DFT results

crystal & space group & theory & density of states within about 0.2 eV of the Fermi level [states/eV per atom] \\
\hline
CaCu5-type SrCu5 & P6/mmm & WC & 0.448 \\